With HSE06 hybrid DFT, we obtain for orthorhombic Ag-Cu-Au-Sn compound AgCu2AuSn2(010) (Cmcm) (film thickness 6.3 Å) a work function φ of 4.13 eV.